crystal  symmetry  method  average volume per atom [A^3/atom]
K2Pd3Se4  Fmmm  SevenNet-l3i5 (machine-learned potential)  27.5